Simulation summary

1. alpha-terbium metaborate: r2SCAN meta-GGA frequency of the highest polar LO mode 1583 1/cm
2. Ba<sub>7</sub>Zr(BO<sub>3</sub>)<sub>6</sub> (#148): r2SCAN meta-GGA frequency of the highest polar LO mode 1350 1/cm
3. La<sub>6</sub>WO<sub>12</sub> (#148): r2SCAN meta-GGA frequency of the highest polar LO mode 635 1/cm
4. AgCuIn<sub>2</sub>S<sub>4</sub> (#121): r2SCAN meta-GGA frequency of the highest polar LO mode 325 1/cm
5. apatite-type Ba<sub>5</sub>Os<sub>3</sub>O<sub>15</sub>Cl: r2SCAN and HSE06 frequency of the highest polar LO mode 946 1/cm
6. LiSrN (P42/mmc): r2SCAN meta-GGA frequency of the highest polar LO mode 647 1/cm
7. AgInP2O7 (P21/c): r2SCAN meta-GGA frequency of the highest polar LO mode 1254 1/cm
8. Ca<sub>2</sub>BN<sub>2</sub>F (#62): r2SCAN meta-GGA frequency of the highest polar LO mode 1821 1/cm
9. Sn<sub>2</sub>SeS (#26): r2SCAN and r2SCAN+rVV10 frequency of the highest polar LO mode 279 1/cm
10. half-Heusler ErPdSb: r2SCAN meta-GGA frequency of the highest polar LO mode 156 1/cm
11. ScSbSe<sub>3</sub> (#11): r2SCAN and r2SCAN+rVV10 frequency of the highest polar LO mode 285 1/cm
12. CsAu<sub>3</sub>Se<sub>2</sub> (#164): r2SCAN and r2SCAN+rVV10 frequency of the highest polar LO mode 245 1/cm
13. Ga1 Sc1 Se5 Sr2 (Cmc21, no. 36): r2SCAN and r2SCAN+rVV10 frequency of the highest polar LO mode 301 1/cm
14. PbBAsO<sub>5</sub> (#144): r2SCAN meta-GGA frequency of the highest polar LO mode 1128 1/cm
15. NiCr2O4 (Ima2): r2SCAN+U and HSE06 frequency of the highest polar LO mode 722 1/cm
16. BGGSe (#1): r2SCAN and r2SCAN+rVV10 frequency of the highest polar LO mode 302 1/cm
17. KCuC<sub>2</sub> (#131): r2SCAN meta-GGA frequency of the highest polar LO mode 684 1/cm
18. YMnGaO<sub>5</sub> (#55): r2SCAN+U and HSE06 frequency of the highest polar LO mode 786 1/cm
19. cubic Na3SbSe4 (I-43m): r2SCAN and r2SCAN+rVV10 frequency of the highest polar LO mode 267 1/cm
20. magnesium sulfate (#63): r2SCAN meta-GGA frequency of the highest polar LO mode 1301 1/cm
21. Tl<sub>4</sub>O<sub>3</sub> (#11): r2SCAN and r2SCAN+rVV10 frequency of the highest polar LO mode 429 1/cm
22. monoclinic aluminum niobate (#12): r2SCAN meta-GGA frequency of the highest polar LO mode 1036 1/cm
23. Sb<sub>2</sub>O<sub>2</sub>(SO<sub>4</sub>) (#18): r2SCAN and r2SCAN+rVV10 frequency of the highest polar LO mode 1187 1/cm
24. cubic tin tungstate: r2SCAN meta-GGA frequency of the highest polar LO mode 972 1/cm